Compound & Case & Method & Result \\
\hline
gaseous RhH⁻ & doublet, anion of: rhodium monohydride & ωB97X-D3(BJ) & Rh-H distance 1.558 Å \\
gaseous RhH(PF3)4⁺ & doublet, cation of: hydridotetrakis(trifluorophosphine)rhodium & ωB97X-D3(BJ) & Rh-H distance 1.585 Å; shortest Rh-P distance (center to ligand) 2.255 Å; longest Rh-P distance (center to ligand) 2.303 Å; smallest H-Rh-P angle 80 degrees; largest H-Rh-P angle 175 degrees; smallest P-Rh-P angle 96 degrees \\
gaseous RhHF2⁺ & quartet, cation of: difluorohydridorhodium & ωB97X-D3(BJ) & Rh-H distance 1.528 Å; Rh-F distance (center to ligand) 1.781 Å; F-Rh-F angle 175 degrees; smallest F-Rh-H angle 92 degrees; largest F-Rh-H angle 93 degrees \\
gas-phase ligand-exchange reaction RhCl₃ + BH₃ → RhHCl₂ + BH₂Cl & - & ωB97X-D3(BJ) & Rh-H distance (new bond in the first product) 1.51 Å; Rh-H Mayer bond order (new bond in the first product) 0.94; Hirshfeld charge on the Rh in the first product 0.44 e \\